Relaxed structures from a DFT study of Ga on P's site at the B core of the 30° Shockley partial in BP (F-43m)

They can include metastable forms and reference structures, such as a clean host or a free molecule. Learned potentials proposed many of the starting structures, and made any amorphous part.

The defect in the dipole's cell (B288GaP287), relaxed in r2SCAN:
576
Lattice="17.1489 -15.7539 0.7958 16.2748 15.7539 -0.6512 0 0 12.8304" pbc="T T T"
B 10.004 5.543 -0.21
P 10.006 7.531 -0.241
B 11.877 8.183 -0.153
B 22.994 8.193 -0.202
P 13.77 4.906 -0.098
P 19.334 4.913 -0.081
B 15.624 5.56 -0.079
B 21.17 5.578 -0.127
P 15.607 7.525 -0.093
P 21.154 7.53 -0.137
B 17.46 8.177 -0.09
P 17.465 10.14 -0.071
P 11.893 10.159 -0.136
B 13.767 10.805 -0.078
B 19.316 10.792 -0.089
P 17.545 2.29 -0.007
B 13.818 2.942 -0.043
B 19.377 2.953 -0.033
P 13.814 12.772 -0.018
P 19.34 12.754 -0.039
B 15.687 13.43 0.007
P 10.335 -0.368 0.147
P 15.796 -0.332 0.094
P 21.439 -0.3 0.111
B 12.127 0.313 0.078
B 17.626 0.326 0.079
B 10.368 -2.344 0.242
B 21.512 -2.272 0.251
P 23.424 -5.551 0.376
B 8.578 -5.025 0.374
P 8.58 -3.114 0.372
P 25.301 -2.877 0.448
P 6.719 -5.626 0.464
B 25.303 -4.88 0.453
B 4.904 -2.348 0.57
B 27.215 -2.272 0.717
P 4.955 -0.353 0.702
B 3.173 0.332 0.783
P 32.963 -0.337 0.919
P 27.424 -0.297 1
B 31.147 0.336 0.957
P 3.361 2.309 0.955
B 5.262 2.95 1.032
P 5.303 4.92 1.104
B 27.616 3.052 1.196
P 27.628 4.984 1.239
P 25.78 2.436 1.349
B 7.187 5.547 1.26
B 9.071 8.201 1.331
P 9.144 2.238 1.433
P 10.962 4.897 1.428
B 23.932 5.613 1.362
P 23.923 7.552 1.374
B 11.002 2.926 1.493
B 22.135 2.972 1.506
P 16.559 4.906 1.535
P 22.103 4.931 1.465
B 12.825 5.558 1.486
B 18.404 5.563 1.523
P 12.813 7.529 1.467
P 18.385 7.522 1.509
B 14.676 8.18 1.506
B 20.23 8.177 1.479
P 14.688 10.148 1.527
P 20.23 10.13 1.495
B 16.549 10.8 1.543
P 7.673 -0.542 1.597
P 14.763 2.286 1.586
P 20.314 2.301 1.571
B 16.606 2.944 1.584
P 16.589 12.766 1.599
B 18.445 13.425 1.592
P 14.967 -13.433 1.741
B 16.823 -12.771 1.739
P 13.027 -0.343 1.716
P 18.581 -0.327 1.686
B 9.383 0.29 1.717
B 14.857 0.323 1.687
B 20.412 0.339 1.67
P 16.866 -10.807 1.801
B 18.727 -10.156 1.822
B 13.193 -10.128 1.843
P 18.744 -8.19 1.85
B 15.039 -7.525 1.841
P 15.025 -5.566 1.833
B 16.869 -4.911 1.827
P 11.29 -2.979 1.848
P 16.829 -2.949 1.784
B 13.114 -2.306 1.791
B 18.674 -2.291 1.787
Ga 24.084 -0.356 1.805
B 25.902 0.591 1.761
P 13.195 -8.177 1.865
B 20.605 -7.542 1.895
P 20.602 -5.573 1.883
B 11.321 -4.937 1.884
B 22.458 -4.919 1.949
P 22.464 -2.947 1.908
P 24.353 -8.216 2.038
B 9.498 -7.56 1.961
P 9.491 -5.619 1.97
B 7.648 -2.437 1.963
B 24.347 -2.387 2.024
P 26.234 -5.564 2.11
B 5.798 -4.981 2.091
P 5.81 -3.037 2.124
B 28.116 -4.931 2.253
P 28.152 -2.958 2.315
B 6.026 0.294 2.276
B 30.051 -2.317 2.389
P 2.263 -0.343 2.369
B 0.446 0.331 2.412
P 30.23 -0.335 2.544
B 28.442 0.344 2.605
P 6.213 2.257 2.628
P 28.508 2.338 2.75
B 8.131 2.864 2.944
B 24.825 3.097 2.94
P 8.132 4.866 2.909
B 26.696 5.616 2.868
P 24.836 5.005 2.956
B 10.006 5.542 2.998
P 10.006 7.53 2.97
B 23 8.183 3.006
P 11.961 2.274 3.145
P 23.034 2.322 3.118
P 13.768 4.905 3.11
P 19.337 4.911 3.126
B 15.622 5.56 3.129
B 21.175 5.575 3.081
P 15.606 7.524 3.114
P 21.156 7.528 3.07
B 11.876 8.184 3.057
B 17.46 8.178 3.117
P 17.468 10.142 3.136
P 11.891 10.162 3.076
B 13.764 10.805 3.133
B 19.321 10.795 3.117
P 17.548 2.289 3.199
B 13.813 2.939 3.166
B 19.381 2.95 3.174
P 13.806 12.774 3.195
P 19.356 12.759 3.166
B 15.678 13.43 3.219
P 17.723 -13.438 3.332
P 15.808 -0.332 3.297
P 21.266 -0.317 3.33
B 12.068 0.312 3.307
B 17.639 0.326 3.282
B 14.07 -12.761 3.37
B 19.597 -12.777 3.361
P 14.1 -10.799 3.427
P 19.648 -10.813 3.428
B 15.949 -10.148 3.415
P 15.961 -8.185 3.441
B 17.813 -7.533 3.449
P 17.802 -5.569 3.441
B 14.091 -4.919 3.437
P 14.052 -2.959 3.397
P 19.615 -2.952 3.417
B 15.887 -2.296 3.375
B 21.46 -2.286 3.447
P 10.233 -0.375 3.376
B 22.981 0.387 3.354
B 21.522 -10.171 3.491
P 10.425 -8.2 3.539
P 21.543 -8.197 3.515
B 12.265 -7.536 3.482
P 12.254 -5.582 3.476
B 19.654 -4.918 3.466
B 10.352 -2.33 3.454
B 23.415 -7.551 3.611
P 23.421 -5.569 3.587
B 8.553 -4.961 3.588
P 8.54 -3 3.587
P 25.306 -2.948 3.648
P 6.717 -5.622 3.673
B 25.306 -4.919 3.695
B 4.937 -2.35 3.775
B 27.221 -2.294 3.911
P 5.076 -0.372 3.884
B 25.721 0.5 3.853
B 3.245 0.322 3.962
P 27.425 -0.315 4.139
P 32.935 -0.337 4.146
B 31.111 0.335 4.188
P 3.374 2.302 4.154
B 5.269 2.94 4.229
P 5.308 4.914 4.307
P 25.773 2.371 4.437
B 27.6 3.018 4.381
P 27.616 4.962 4.441
B 7.189 5.543 4.467
B 9.073 8.192 4.549
P 9.118 2.228 4.65
P 10.957 4.891 4.638
B 23.931 5.606 4.595
P 23.923 7.548 4.596
B 10.991 2.917 4.703
B 22.129 2.984 4.725
P 16.559 4.906 4.741
P 22.096 4.935 4.684
B 12.822 5.554 4.694
B 18.404 5.562 4.729
P 12.812 7.526 4.675
P 18.384 7.521 4.716
B 14.676 8.178 4.713
B 20.228 8.175 4.686
P 14.689 10.146 4.733
P 20.227 10.128 4.704
B 16.551 10.799 4.749
P 24.123 -0.287 4.786
P 14.766 2.286 4.791
P 20.306 2.296 4.789
B 16.606 2.944 4.79
P 16.592 12.765 4.802
B 18.451 13.425 4.793
P 13.043 -0.343 4.905
P 18.543 -0.331 4.923
B 14.866 0.323 4.883
B 20.35 0.327 4.906
P 14.956 -13.434 4.955
B 16.816 -12.772 4.951
P 16.863 -10.807 5.01
B 18.725 -10.154 5.032
B 13.183 -10.142 5.048
B 15.033 -7.531 5.049
P 15.019 -5.571 5.043
B 16.863 -4.916 5.036
P 11.293 -2.981 5.048
P 16.821 -2.954 4.994
B 13.117 -2.306 4.993
B 18.66 -2.296 4.998
B 9.276 0.278 4.986
P 13.189 -8.186 5.073
P 18.743 -8.187 5.058
B 20.607 -7.537 5.103
P 20.602 -5.566 5.089
B 11.322 -4.939 5.086
P 22.435 -2.933 5.088
B 24.297 -2.245 5.128
P 24.354 -8.221 5.247
B 9.497 -7.564 5.157
P 9.492 -5.623 5.158
B 22.465 -4.908 5.151
P 26.235 -5.578 5.329
B 5.793 -4.985 5.303
B 7.623 -2.43 5.26
P 5.797 -3.044 5.35
B 28.11 -4.927 5.468
P 28.141 -2.948 5.533
B 5.912 0.312 5.549
B 30.033 -2.312 5.602
P 2.291 -0.343 5.553
B 0.472 0.332 5.598
P 7.613 -0.538 5.663
P 30.134 -0.325 5.772
B 28.279 0.362 5.841
P 6.188 2.27 5.85
P 28.456 2.336 5.967
P 8.128 4.868 6.12
B 26.701 5.604 6.075
B 8.121 2.873 6.156
B 24.892 2.952 6.157
P 24.87 4.929 6.16
B 10.005 5.54 6.209
P 10.007 7.526 6.18
B 22.994 8.19 6.211
P 11.971 2.274 6.349
P 23.073 2.312 6.313
P 13.77 4.906 6.317
P 19.333 4.912 6.335
B 15.624 5.56 6.337
B 21.168 5.581 6.29
P 15.607 7.524 6.322
P 21.152 7.531 6.279
B 11.878 8.183 6.264
B 17.46 8.177 6.324
P 17.466 10.14 6.344
P 11.894 10.16 6.281
B 13.768 10.805 6.337
B 19.315 10.793 6.325
B 23.221 0.354 6.433
P 17.541 2.288 6.41
B 13.818 2.942 6.372
B 19.375 2.951 6.383
P 13.812 12.773 6.396
P 19.34 12.754 6.375
B 15.685 13.43 6.42
P 17.732 -13.438 6.534
P 15.784 -0.334 6.514
P 21.368 -0.322 6.49
B 12.128 0.312 6.495
B 17.608 0.323 6.501
B 14.043 -12.77 6.581
B 19.604 -12.779 6.563
P 14.089 -10.806 6.636
P 19.651 -10.813 6.632
B 15.943 -10.151 6.623
P 15.958 -8.187 6.648
P 17.802 -5.568 6.648
B 14.086 -4.92 6.646
P 14.046 -2.959 6.606
P 19.617 -2.948 6.622
B 15.879 -2.298 6.586
B 21.468 -2.286 6.648
P 10.335 -0.368 6.563
B 21.526 -10.172 6.697
P 10.42 -8.2 6.746
P 21.545 -8.195 6.721
B 12.262 -7.539 6.689
B 17.812 -7.533 6.657
P 12.248 -5.583 6.685
B 19.656 -4.914 6.673
B 10.368 -2.344 6.657
B 23.416 -7.544 6.816
P 23.418 -5.555 6.79
B 8.578 -5.026 6.789
P 8.58 -3.115 6.787
P 25.289 -2.867 6.837
P 6.719 -5.628 6.878
B 25.29 -4.874 6.878
B 4.904 -2.347 6.984
B 27.207 -2.258 7.141
P 4.956 -0.353 7.115
B 3.174 0.332 7.196
P 32.957 -0.336 7.327
B 31.138 0.336 7.365
P 3.362 2.309 7.369
B 5.263 2.95 7.447
P 27.358 -0.285 7.487
P 5.304 4.92 7.519
B 27.596 3.025 7.625
P 27.618 4.966 7.659
B 7.187 5.548 7.676
B 9.07 8.206 7.747
P 9.144 2.237 7.848
P 25.766 2.394 7.807
P 10.964 4.894 7.844
B 23.933 5.609 7.776
P 23.923 7.55 7.786
B 11.003 2.924 7.909
B 22.139 2.972 7.918
P 22.103 4.931 7.877
B 12.825 5.557 7.901
B 18.403 5.563 7.938
P 12.814 7.528 7.883
P 18.385 7.523 7.924
B 14.677 8.18 7.921
B 20.228 8.181 7.892
P 14.689 10.148 7.942
P 20.229 10.133 7.909
P 7.673 -0.542 8.011
P 14.763 2.286 8.003
P 20.317 2.297 7.987
B 16.606 2.944 8.001
P 16.559 4.906 7.951
B 16.55 10.801 7.957
P 16.589 12.766 8.012
B 18.446 13.425 8.005
P 13.026 -0.344 8.135
P 18.575 -0.33 8.104
P 24.072 -0.275 8.102
B 9.384 0.289 8.132
B 14.855 0.323 8.108
B 20.406 0.333 8.078
P 14.962 -13.434 8.154
B 16.82 -12.772 8.152
P 16.865 -10.807 8.215
B 18.727 -10.155 8.237
P 15.022 -5.57 8.249
B 16.867 -4.913 8.243
P 16.825 -2.951 8.2
B 13.114 -2.307 8.208
B 18.668 -2.294 8.203
B 13.184 -10.139 8.259
P 13.19 -8.184 8.281
P 18.745 -8.187 8.265
B 15.035 -7.529 8.256
B 20.608 -7.536 8.31
P 20.602 -5.565 8.297
B 11.32 -4.938 8.299
P 11.29 -2.98 8.264
P 22.432 -2.93 8.299
B 9.497 -7.562 8.375
P 9.491 -5.62 8.385
B 22.464 -4.904 8.36
B 7.648 -2.437 8.377
B 24.285 -2.234 8.358
B 25.763 0.538 8.399
P 24.353 -8.214 8.453
P 26.232 -5.553 8.523
B 5.798 -4.979 8.505
P 5.809 -3.036 8.538
B 28.116 -4.925 8.669
P 28.153 -2.951 8.732
B 6.025 0.295 8.691
B 30.055 -2.315 8.803
P 2.264 -0.342 8.78
B 0.448 0.333 8.821
P 30.244 -0.334 8.958
B 28.467 0.34 9.026
P 6.213 2.258 9.043
P 28.514 2.335 9.171
P 8.132 4.866 9.323
B 26.7 5.622 9.284
B 8.131 2.865 9.359
B 24.84 3.123 9.371
P 24.841 5.022 9.373
B 10.006 5.542 9.412
P 10.007 7.531 9.381
B 23 8.187 9.417
P 23.058 2.344 9.526
P 13.768 4.905 9.525
P 19.339 4.913 9.541
B 15.622 5.56 9.545
B 21.174 5.584 9.489
P 15.607 7.525 9.529
P 21.155 7.534 9.481
B 11.877 8.185 9.471
B 17.46 8.179 9.532
P 11.893 10.162 9.489
B 13.766 10.805 9.547
B 19.321 10.796 9.532
B 23.096 0.364 9.644
P 11.961 2.273 9.561
P 17.553 2.29 9.616
B 13.813 2.939 9.582
B 19.387 2.95 9.589
P 17.469 10.143 9.551
P 13.81 12.773 9.608
P 19.356 12.76 9.581
B 15.682 13.43 9.633
P 17.725 -13.437 9.745
P 15.814 -0.332 9.717
P 21.313 -0.313 9.72
B 12.067 0.312 9.724
B 17.649 0.327 9.702
B 14.073 -12.759 9.786
B 19.598 -12.776 9.775
P 14.102 -10.798 9.842
P 19.649 -10.81 9.842
B 15.951 -10.146 9.83
P 14.055 -2.957 9.814
P 19.62 -2.946 9.833
B 15.89 -2.295 9.793
P 10.233 -0.375 9.792
B 21.524 -10.166 9.906
P 15.962 -8.183 9.856
P 21.546 -8.19 9.93
B 12.267 -7.533 9.897
B 17.815 -7.53 9.864
P 12.255 -5.58 9.891
P 17.805 -5.565 9.856
B 14.093 -4.917 9.853
B 19.658 -4.912 9.882
B 10.353 -2.33 9.869
B 21.466 -2.278 9.861
P 10.428 -8.196 9.954
B 23.418 -7.54 10.024
P 23.423 -5.55 9.997
B 8.554 -4.959 10.002
P 8.54 -2.999 10.002
P 25.307 -2.87 10.048
P 6.717 -5.62 10.086
B 25.297 -4.872 10.084
B 4.937 -2.35 10.189
B 27.237 -2.266 10.331
P 5.075 -0.372 10.298
B 25.806 0.539 10.286
B 3.244 0.322 10.376
P 27.486 -0.294 10.579
P 32.949 -0.336 10.557
B 31.135 0.336 10.598
P 3.374 2.303 10.569
B 5.269 2.941 10.643
P 5.309 4.916 10.721
B 27.62 3.038 10.8
P 25.798 2.404 10.867
P 27.627 4.976 10.857
B 7.189 5.546 10.88
B 23.932 5.628 11.005
P 23.923 7.562 11.009
B 9.072 8.202 10.951
P 9.118 2.229 11.064
B 10.99 2.917 11.118
B 22.136 3.007 11.122
P 10.957 4.892 11.052
P 22.1 4.952 11.085
B 12.822 5.555 11.109
B 18.405 5.563 11.144
P 12.813 7.526 11.089
P 18.384 7.522 11.131
B 14.676 8.178 11.128
B 20.228 8.176 11.1
P 14.69 10.146 11.148
P 20.227 10.128 11.119
P 24.202 -0.249 11.194
P 14.767 2.287 11.206
P 20.322 2.305 11.206
B 16.608 2.944 11.205
P 16.56 4.907 11.156
B 16.551 10.8 11.164
P 16.593 12.765 11.217
B 18.452 13.425 11.209
P 13.045 -0.342 11.321
P 18.585 -0.325 11.336
B 14.868 0.323 11.299
B 20.417 0.341 11.317
P 14.965 -13.431 11.368
B 16.822 -12.768 11.366
P 16.867 -10.804 11.425
B 18.728 -10.151 11.446
P 16.832 -2.947 11.412
B 13.118 -2.305 11.409
B 18.679 -2.29 11.418
B 9.275 0.279 11.401
B 13.192 -10.131 11.463
P 13.195 -8.179 11.488
P 18.747 -8.183 11.473
B 15.039 -7.525 11.464
B 20.611 -7.531 11.518
P 15.025 -5.566 11.458
P 20.61 -5.557 11.505
B 11.323 -4.936 11.5
B 16.87 -4.91 11.452
P 11.294 -2.979 11.463
P 22.456 -2.913 11.506
B 9.499 -7.557 11.571
P 9.494 -5.618 11.573
B 22.475 -4.893 11.567
B 24.317 -2.215 11.564
P 24.354 -8.215 11.659
P 26.235 -5.562 11.729
B 5.793 -4.985 11.718
B 7.623 -2.43 11.675
P 5.796 -3.044 11.765
B 28.113 -4.925 11.878
P 28.148 -2.948 11.944
B 30.043 -2.311 12.016
P 2.293 -0.343 11.97
B 0.475 0.332 12.016
B 5.911 0.313 11.964
P 7.612 -0.537 12.079
P 30.181 -0.325 12.182
B 28.357 0.369 12.241
P 6.188 2.271 12.265
P 28.48 2.348 12.378
B 24.906 3.009 12.546
P 8.127 4.87 12.533
B 26.71 5.623 12.488
B 8.12 2.874 12.57
P 24.875 4.965 12.569
P 23.083 2.369 12.71
B 23.261 0.48 12.753
P 11.97 2.275 12.763
P 17.734 -13.437 12.95
B 14.059 -12.761 12.995
B 19.606 -12.778 12.978
P 19.652 -10.812 13.047
B 15.95 -10.146 13.038
P 14.05 -2.956 13.021
P 19.643 -2.934 13.045
B 15.885 -2.295 13
P 14.098 -10.797 13.051
B 21.526 -10.171 13.111
P 15.963 -8.181 13.063
P 21.547 -8.193 13.136
B 12.267 -7.531 13.104
B 17.818 -7.528 13.072
P 12.251 -5.577 13.099
P 17.811 -5.561 13.064
B 14.09 -4.916 13.061
B 19.668 -4.906 13.09
P 10.425 -8.187 13.161
B 23.418 -7.542 13.23
